DFT results

compound & system & method & remark & result \\
\hline
gaseous CoOI & name: iodooxocobalt & B2GP-PLYP-D3(BJ)//ωB97X-D3(BJ) & not checked against measurements; includes a large, rough spin-orbit shift & first vertical ionization energy 9.72 eV \\
dried amorphous SiO2, with strained, exposed Si and 1.4 free OH per nm² & reaction [C6H5N]H* + MoCl5 → [C6H5N]MoCl4* + HCl at a full inhibitor layer of aniline (bound by aniline → C6H6N* + H*; 1.4 per nm²), less one molecule per cell,, 1.45 nm² cell, gas at 10 Pa & transition-state theory on rev-vdW-DF2//r2SCAN+rVV10 & not checked against measurements; one patch of a glass that a learned potential made; the slab has a lower form; with estimated vibrations & log10 of the site-normalised net rate (s⁻¹) at 250 °C, parallel reactions not considered -11.1; log10 of the site-normalised net rate (s⁻¹) at 400 °C, parallel reactions not considered -8.7; log10 of the site-normalised net rate (s⁻¹) at 550 °C, parallel reactions not considered -7.2 \\